Calculated properties

- Sc2AsSb (space group Imma, #74): r2SCAN ΔE relative to the P4/mmm configuration -23.92 meV/atom
- RbHg2ScTe4 (space group I222, #23), +1.5% shear strain between [010] and [100]: PBEsol m_e* 0.48 mₑ
- CrRuBr6 (space group C2/m, #12): vdW-DF2 total magnetic moment per atom 0.58 μB/atom
- NbMoCr2C2 (space group Pm, #6): PBEsol lowest zone-center optical phonon frequency (negative if imaginary) 145.0 cm^-1
- Sn2WSe4Te2 (space group P3m1, #156): r2SCAN+rVV10 volumetric mass density 6.913 g/cm^3, average nearest-neighbor distance 2.747 Å, lattice parameter a 3.696 Å, c-axis length 20.14 Å, mean distance d_avg of the 6 nearest atoms from the W site 2.757 Å
- ScSbRu2O6 (space group C2/m, #12): r2SCAN cell volume per atom 11.6 Å^3/atom
- Sr3SnSe (space group Pm-3m, #221): HSE12s calculated smallest direct gap 0.313 eV
- TaAlRu (space group Pmma, #51): PET-OMAD-S (machine-learned potential) (remark: without LO-TO splitting) highest optical phonon frequency at Γ 376 cm^-1
- ZrSn2S4Se2 (space group Cm, #8), +0.8% uniaxial strain along [010]: LDA m_e* 0.75 mₑ
- Pb7SnS6Se2 (space group C2/m, #12): r2SCAN (remark: doubtful) m_e* 0.16 mₑ
- CoSn (space group C2/m): PBEsol bulk modulus B 137 GPa
- MnIr2Ge (space group Fm-3m, #225): r2SCAN DOS within ~0.2 eV of E_F 0.310 states/eV per atom, mean magnitude of the group velocity on the Fermi surface 4.984 10⁵ m/s, spin polarisation near the Fermi level 95.76 %, maximum atom-resolved spin moment 3.854 Bohr magnetons
- W2MoNi (space group Fm-3m, #225), on the lattice of Ti2MoNi: BEEF-vdW total magnetic moment per atom 0.00 μB/atom
- Ca2OF2 (space group P-3m1, #164): LDA cell volume per atom 12.8 Å^3/atom
- HfPtS3Te (space group P3m1, #156), +4.5% uniaxial strain along [0001]: MN15-L (remark: doubtful) hole conductivity effective mass (directional harmonic mean) 2.279 mₑ
- C15 ScCo2, on the lattice of UCo2: PBEsol (remark: without LO-TO splitting) highest optical phonon frequency at Γ 320 cm^-1
- Rh5Co (space group P4/mmm, #123), -3% uniaxial strain along [001]: PBEsol total magnetic moment per atom 0.00 μB/atom
- Hf4ZrSe8Te2 (space group P3m1): r2SCAN+rVV10 calculated band gap 0.00 eV
- Tl3SeO3F3 (space group R3m, #160): AK13 m_e* 0.61 mₑ
- hcp Hf (space group P63/mmc): LDA DOS within ~0.2 eV of E_F 0.851 states/eV per atom
- Ge2Zn2SeTe3 (space group P3m1, #156): HSE06 calculated band gap 0.50 eV
- Pd5PbAs (space group P4/mmm, #123): LDA cell volume per atom 16.0 Å^3/atom
- ScIn3C3 (space group P63/mmc), on the lattice of ScGa3C3: r2SCAN m_e* 0.62 mₑ
- Hf2Te (space group C2/m, #12): HSEsol DOS within ~0.4 eV of E_F 0.504 states/eV per atom